Calculated properties

| crystal | symmetry | theory | result |
|---|---|---|---|
| Hf4GePN2 | P-6m2 | DFT-r2SCAN | λ at the reflectance dip 440 nm; reflectivity at the dip wavelength 50 % |
| BaPt6B4 | P-3m1 | DFT-r2SCAN | D(EF) 0.28 per eV per atom |
| C14H10N2O4PtS4 | P-1 | r2SCAN+rVV10 | C44 17.1 GPa; C55 33.6 GPa; C66 14.2 GPa; C14 14.2 GPa; C15 -22.1 GPa; C16 -1.3 GPa |
| Ga4Al | P4/mmm | DFT-r2SCAN | spectral width of the indefinite-permittivity range 0.00 eV; ⟨ε2^inter⟩ (800–2500 nm) 68 |
| MgMnCm2O6 | P2_1/c | r2SCAN+U shifted to the HSE06 gap | principal refractive index at 589 nm (axis inclined 17° to c) 2.28; real part of the refractive index at 589 nm with the electric field 18° off the a axis 2.29; refractive index along the b axis at 589 nm 2.30 |
| Sr2GeS8O28 | P21/c | DFT-r2SCAN | m*_DOS (electrons) 4.8 m0; effective density of states at the conduction band edge at room temperature 2.6e+20 cm^-3; energy offset of the second conduction band from the first 0.00 eV; valence-band hole effective mass 13 m0; density-of-states mass md* for holes 13 m0; effective density of states at the valence band edge at room temperature 1.1e+21 cm^-3 |
| C14 Laves phase NbFe2 | P6_3/mmc | DFT-r2SCAN | bulk modulus B0 174 GPa |
| MgPt2In | P4/mmm | DFT-r2SCAN | absolute value of eQV_zz/h at the indium nucleus 39.1 MHz; highest zero-field quadrupole resonance frequency of the In nuclei 6.51 MHz |